First-principles data

An O atom (of a hydroxyl; neighbours Ga at 2.02 Å (which has 5 O), In at 2.16 Å (5 O), In at 2.27 Å (6 O); H at 0.996 Å; 1.0 Å from the defect) at an O vacancy holding two H (charge +2; as one H on metal and a hydroxyl; the missing O was bonded to 2 In, 1 Ga and 1 Zn; nearest metals Zn at 1.8 Å, Ga at 1.9 Å, In at 2.8 Å, In at 2.8 Å and In at 3.2 Å) in a-InGaZnO (In:Ga:Zn = 3:2:1) was studied in HSE06 ΔSCF on r2SCAN geometries (remark: a learned potential made the glass; without the cell's charged background, about 0.2 eV higher per unit of positive charge), where its oxygen 1s core-level binding energy minus its mean value in the film without defects equals 1.82 eV. Within PBEsol ΔSCF on r2SCAN+rVV10 geometries, an O atom (in HO3; bonded to O, and to Ge of the surface) of reacted O3 (turned into HO3 (with H from the slab, on Ge)) on H-terminated Ge(100)-(2×1) (one H per dimer atom) (areal coverage of 0.78 per square nanometer) (remark: not checked against measurements; other products may be lower; less sure, as electrons probably drifted into a level that the hole pulls down) is found to have an O 1s binding energy minus that of O bonded to O in gaseous O3 of -5.24 eV.